Within r²SCAN, CaMg4Ir in Pmma is found to have a width of the hyperbolic range of photon energy of 0.00 eV, a chroma C* of 8, a lightness L* of 81, a redness a* of 5, a yellowness b* of 6 and a least plasma energy over polarisations of 3.09 eV.